When the F_O defect in a-In-Ga-Zn-O with a cation ratio of In:Ga:Zn = 4:1:1 (avg. over sites) is calculated with r2SCAN (remark: a learned potential made the glass; not checked against measurements; the sites that gave a value needn't be typical; some of the neutral vacancies are shallow in r2SCAN, and may ionise in a larger cell), the Fermi level, counted upwards from the conduction band minimum, at which the ion takes two electrons and parts into a neutral O vacancy and a distant ion (charge +1) is 1.01 eV. When F_O in low-density a-InGaZnO4 (5.24 g/cm³) (O site, first shell in the undefected cell: 2 Zn at 2.02, 2.04 Å + 2 In at 2.22, 2.23 Å) is calculated with HSE06 (remark: a learned potential made the glass; not checked against measurements; one site in one model), the Fermi level, counted upwards from the conduction band minimum, at which the ion takes two electrons and parts into a neutral O vacancy and a distant ion (charge +1) is 0.65 eV. When the F_O defect in a-In-Ga-Zn-O with a cation ratio of In:Ga:Zn = 10:1:1 (O site, first-shell In at 2.15, 2.15, 2.21 and 2.21 Å in the undefected cell) is calculated with HSE06 (relaxed in HSE06) (remark: a learned potential made the glass; not checked against measurements; one site in one model), the Fermi level, counted upwards from the conduction band minimum, at which the ion takes two electrons and parts into a neutral O vacancy and a distant ion (charge +1) is 0.75 eV. We ran HSE06 on Cl_O in amorphous Ga-Zn oxide (Ga:Zn = 1:1) (O site, d(Ga–O) = 1.85, 1.89 Å and d(Zn–O) = 1.97 Å in the defect-free cell) (remark: a learned potential made the glass; not checked against measurements; one site in one model) and found that its Fermi level, counted upwards from the conduction band minimum, at which the ion takes two electrons and parts into a neutral O vacancy and a distant ion (charge +1) is -0.07 eV.